With DD-r2SCAN, we obtain for sulfur-site chlorine (ClS) in 2H-MoS2 (net spin 0 μB at charge +1 and 1 μB at charge 0) (remark: such barriers missed their lab check, and real ones can be far lower) a classical capture barrier from the configuration-coordinate curves (hole capture at charge 0) of 0.22 eV. Calculations on oxygen-site arsenic (AsO) in ZnO (net spin 1 μB at charge +2 and 2 μB at charge +1, in a metastable form at charge +2) with HISS (remark: one charge is never the lowest (negative U); a lower electronic state was found; such barriers missed their lab check, and real ones can be far lower) yield a classical capture barrier from the configuration-coordinate curves (electron capture at charge +2) of 1.69 eV, a Marcus capture barrier (electron capture at charge +2) of 1.50 eV, a classical capture barrier from the configuration-coordinate curves (hole capture at charge +1) of 0.00 eV and a Marcus capture barrier (hole capture at charge +1) of 0.00 eV. With r²SCAN, we obtain for a vacancy–germanium defect pair (VGa–GeGa) in GaN (net spin 1 μB at charge -1 and 0 μB at charge -2) (remark: from an extrapolated curve; such barriers missed their lab check, and real ones can be far lower) a classical capture barrier from the configuration-coordinate curves (hole capture at charge -2) of 1.29 eV. Calculations on P on Si's site next to interstitial O in α-quartz SiO2 in P3221 (net spin 0 μB at charge +1 and 1 μB at charge 0, in a metastable form at charge 0) with HSE (remark: a lower electronic state was found; one vibration describes it poorly; from an extrapolated curve; such barriers missed their lab check, and real ones can be far lower) yield a classical capture barrier from the configuration-coordinate curves (electron capture at charge +1) of 0.00 eV, a Marcus capture barrier (electron capture at charge +1) of 0.02 eV and a Marcus capture barrier (hole capture at charge 0) of 0.15 eV. Calculations on interstitial H in alpha-quartz GeO2 in P3121 (net spin 0 μB at charge +1 and 1 μB at charge 0) with r²SCAN (remark: one charge is never the lowest (negative U); such barriers missed their lab check, and real ones can be far lower) yield a classical capture barrier from the configuration-coordinate curves (hole capture at charge 0) of 0.77 eV. Calculations on Hf on Al's site next to a vacancy of N in wurtzite AlN in P63mc (net spin 1 μB at charge +1 and 2 μB at charge 0) with r²SCAN (remark: such barriers missed their lab check, and real ones can be far lower) yield a classical capture barrier from the configuration-coordinate curves (electron capture at charge +1) of 0.78 eV, a Marcus capture barrier (electron capture at charge +1) of 0.72 eV and a Marcus capture barrier (hole capture at charge 0) of 1.44 eV. Calculations on oxygen-site nitrogen (NO) in anatase (TiO2) (net spin 2 μB at charge +3 and 1 μB at charge +2, in a metastable form at charge +3) with HISS (remark: one charge is never the lowest (negative U); a lower electronic state was found; one vibration describes it poorly; the host also self-traps holes; such barriers missed their lab check, and real ones can be far lower) yield a classical capture barrier from the configuration-coordinate curves (hole capture at charge +2) of 0.00 eV and a Marcus capture barrier (hole capture at charge +2) of 0.00 eV. With DD-r2SCAN, we obtain for a vacancy–carbon defect pair (VAs–CAs) in GaAs (net spin 0 μB at charge +2 and 1 μB at charge +1) (remark: one charge is never the lowest (negative U); such barriers missed their lab check, and real ones can be far lower) a classical capture barrier from the configuration-coordinate curves (hole capture at charge +1) of 0.01 eV and a Marcus capture barrier (hole capture at charge +1) of 0.00 eV. With DD-r2SCAN, we obtain for magnesium-site lithium (LiMg) in MgO (net spin 1 μB at charge 0 and 0 μB at charge -1) (remark: from an extrapolated curve; such barriers missed their lab check, and real ones can be far lower) a classical capture barrier from the configuration-coordinate curves (hole capture at charge -1) of 0.00 eV and a Marcus capture barrier (hole capture at charge -1) of 0.00 eV. Calculations on a vacancy–aluminum defect pair (VZn–AlGa) in InGaZnO4 in P2/m (with its cations ordered, net spin 1 μB at charge -1 and 0 μB at charge -2) with DD-r2SCAN (remark: one charge is never the lowest (negative U); the carrier changes its orbital on the way; from an extrapolated curve; such barriers missed their lab check, and real ones can be far lower) yield a classical capture barrier from the configuration-coordinate curves (hole capture at charge -2) of 0.09 eV. Calculations on a hydrogen–titanium defect pair (H_i–Ti_Hf) in monoclinic HfO2 in P21/c (net spin 1 μB at charge 0 and 0 μB at charge -1, in a metastable form at charge 0) with HISS (remark: one charge is never the lowest (negative U); a lower electronic state was found; one vibration describes it poorly; such barriers missed their lab check, and real ones can be far lower) yield a classical capture barrier from the configuration-coordinate curves (electron capture at charge 0) of 0.89 eV and a Marcus capture barrier (electron capture at charge 0) of 0.28 eV. With DD-r2SCAN, we obtain for O on N's site next to a vacancy of N in beta-Si3N4 in P63/m (on the N site with 3 Si neighbours at a mean 1.73 Å and the N site with 3 Si neighbours at a mean 1.74 Å, net spin 1 μB at charge -1 and 0 μB at charge -2) (remark: from an extrapolated curve; such barriers missed their lab check, and real ones can be far lower) a classical capture barrier from the configuration-coordinate curves (electron capture at charge -1) of 0.63 eV. Calculations on a vacancy–sulfur defect pair (VC–SC) in 4H-SiC in P63mc (on the hexagonal site of C and the hexagonal site of C, net spin 1 μB at charge +1 and 0 μB at charge 0) with r²SCAN (remark: such barriers missed their lab check, and real ones can be far lower) yield a classical capture barrier from the configuration-coordinate curves (electron capture at charge +1) of 0.40 eV, a Marcus capture barrier (electron capture at charge +1) of 0.32 eV, a classical capture barrier from the configuration-coordinate curves (hole capture at charge 0) of 0.71 eV and a Marcus capture barrier (hole capture at charge 0) of 0.29 eV. Calculations on Si on P's site in zinc-blende GaP in F-43m (net spin 1 μB at charge 0 and 0 μB at charge -1) with HSE (remark: from an extrapolated curve; such barriers missed their lab check, and real ones can be far lower) yield a classical capture barrier from the configuration-coordinate curves (hole capture at charge -1) of 0.02 eV and a Marcus capture barrier (hole capture at charge -1) of 0.01 eV. Calculations on N on O's site next to a vacancy of Ga in beta-Ga2O3 in C2/m (on the Ga site with 4 O neighbours at a mean 1.84 Å and the O site with 3 Ga neighbours at a mean 1.87 Å, net spin 1 μB at charge -1 and 0 μB at charge -2, in a metastable form at charge -2) with HSE (remark: one charge is never the lowest (negative U); the host also self-traps holes; such barriers missed their lab check, and real ones can be far lower) yield a classical capture barrier from the configuration-coordinate curves (hole capture at charge -2) of 1.72 eV and a Marcus capture barrier (hole capture at charge -2) of 0.73 eV. With r²SCAN, we obtain for C on N's site in Si2N2O in Cmc21 (net spin 1 μB at charge 0 and 0 μB at charge -1) (remark: such barriers missed their lab check, and real ones can be far lower) a classical capture barrier from the configuration-coordinate curves (electron capture at charge 0) of 1.89 eV, a Marcus capture barrier (electron capture at charge 0) of 1.85 eV and a Marcus capture barrier (hole capture at charge -1) of 0.34 eV. Calculations on tellurium-site fluorine (FTe) in CdTe (net spin 1 μB at charge 0 and 0 μB at charge -1) with HSE (remark: one charge is never the lowest (negative U); it has rearranged away from the named sites; such barriers missed their lab check, and real ones can be far lower) yield a classical capture barrier from the configuration-coordinate curves (electron capture at charge 0) of 0.02 eV, a Marcus capture barrier (electron capture at charge 0) of 0.01 eV and a Marcus capture barrier (hole capture at charge -1) of 0.04 eV. With HSE, we obtain for Se on O's site in monoclinic ZrO2 in P21/c (on the O site with 3 Zr neighbours at a mean 2.09 Å, net spin 1 μB at charge +3 and 0 μB at charge +2) (remark: it has rearranged away from the named sites; one charge is never the lowest (negative U); the host also self-traps holes; such barriers missed their lab check, and real ones can be far lower) a classical capture barrier from the configuration-coordinate curves (hole capture at charge +2) of 0.06 eV and a Marcus capture barrier (hole capture at charge +2) of 0.04 eV. With DD-r2SCAN, we obtain for N on Si's site next to Sn on Si's site in diamond cubic Si in Fd-3m (net spin 1 μB at charge 0 and 0 μB at charge -1) (remark: from an extrapolated curve; such barriers missed their lab check, and real ones can be far lower) a classical capture barrier from the configuration-coordinate curves (hole capture at charge -1) of 0.42 eV. Calculations on indium-site silver (AgIn) in bixbyite In2O3 (on the In site with 6 O neighbours at a mean 2.19 Å, net spin 0 μB at charge 0 and 1 μB at charge -1) with HSE (remark: such barriers missed their lab check, and real ones can be far lower) yield a classical capture barrier from the configuration-coordinate curves (electron capture at charge 0) of 0.03 eV and a Marcus capture barrier (electron capture at charge 0) of 0.03 eV. With DD-r2SCAN, we obtain for bismuth on the aluminum site in α-aluminium oxide (total spin moment of 0 μB in the 0 charge state and 1 μB in the -1 charge state) (remark: from an extrapolated curve; such barriers missed their lab check, and real ones can be far lower) a classical capture barrier from the configuration-coordinate curves (electron capture at charge 0) of 0.02 eV. With HSE, we obtain for hafnium-site antimony (SbHf) in HfZrO4 in Pc (net spin 0 μB at charge +1 and 1 μB at charge 0) (remark: one charge is never the lowest (negative U); from an extrapolated curve; such barriers missed their lab check, and real ones can be far lower) a classical capture barrier from the configuration-coordinate curves (electron capture at charge +1) of 0.06 eV. With DD-r2SCAN, we obtain for indium-site molybdenum (MoIn) in InP (net spin 2 μB at charge +1 and 1 μB at charge 0) (remark: such barriers missed their lab check, and real ones can be far lower) a classical capture barrier from the configuration-coordinate curves (electron capture at charge +1) of 0.14 eV and a Marcus capture barrier (electron capture at charge +1) of 0.15 eV. Calculations on lanthanum-site carbon (CLa) in A-type La2O3 (net spin 2 μB at charge +3 and 1 μB at charge +2) with HSE (remark: the same atoms are lower as another defect; from an extrapolated curve; such barriers missed their lab check, and real ones can be far lower) yield a classical capture barrier from the configuration-coordinate curves (electron capture at charge +3) of 2.48 eV. With HSE, we obtain for tungsten-site rhenium (ReW) in 2H-WSe2 (net spin 0 μB at charge +1 and 1 μB at charge 0) (remark: the carrier changes its orbital on the way; from an extrapolated curve; such barriers missed their lab check, and real ones can be far lower) a classical capture barrier from the configuration-coordinate curves (electron capture at charge +1) of 0.04 eV. Calculations on zirconium-site lanthanum (LaZr) in ZrSiO4 in I41/amd (net spin 1 μB at charge 0 and 0 μB at charge -1) with HISS (remark: the carrier changes its orbital on the way; from an extrapolated curve; such barriers missed their lab check, and real ones can be far lower) yield a classical capture barrier from the configuration-coordinate curves (hole capture at charge -1) of 0.07 eV.